InGa2P2Sb in I-4m2 (using the InGa2As2Sb cell parameters) was studied in GGA-PBEsol, where its mean distance to the closest neighbouring atom equals 2.533 Å and its mean distance between the phosphorus site and the 4 closest atoms equals 2.544 Å.
Within MACE-MPA-0 (machine-learned potential), Ca2ZrSnO6 in Fm-3m is found to have a softest optical mode frequency at q = 0 (negative if unstable) of -229.6 cm-1.
inverse spinel cadmium stannate in Imma was studied in r²SCAN, where its density equals 6.839 g/cm³, its mean distance to the closest neighbouring atom equals 2.119 Å, its a equals 6.430 Å, its unit-cell parameter b equals 6.477 Å, its unit-cell parameter c equals 9.504 Å and its average distance from the Cd site to its first coordination shell equals 2.269 Å.
Within HSE03, rutile hafnia (+1% axial strain in the [110] direction) is found to have a theoretical E_gap of 5.24 eV. In experiments on unstrained HfO2 (amorphous), the band gap is 5.7 eV (electron energy loss spectroscopy).